DFT results

Formula; Symmetry; Case; Functional; Remark; Surface energy [J m⁻²]
LaRhGa₃; I4mm, tetragonal; (100)-oriented surface, 4.3 Å film; HISS; doubtful: it includes the strain energy of another functional's geometry; 1.31